We ran HSE06 with spin-orbit coupling where it matters, averaged at 300 K, over all directions on PrCd3P3 (praseodymium cadmium phosphide) (space group P6_3/mmc, No. 194) (remark: without spin-orbit coupling) and found that its ⟨m_h*⟩ (HSE06) is 0.42 m₀.
When chalcopyrite MgGeP2 is calculated with HSE06 with spin-orbit coupling where it matters, averaged at 300 K, over all directions, the ⟨m_h*⟩ (HSE06) is 0.45 m₀.
We ran HSE06 with spin-orbit coupling where it matters, averaged at 300 K, over all directions on Hg3BeS4 (mercury beryllium sulfide) (space group I-42m, No. 121) and found that its ⟨m_h*⟩ (HSE06) is 0.77 m₀.
When SrZrSe3 (strontium zirconium selenide) (space group Pnma, No. 62) is calculated with HSE06 with spin-orbit coupling where it matters, averaged at 300 K, over all directions, the ⟨m_h*⟩ (HSE06) is 0.40 m₀.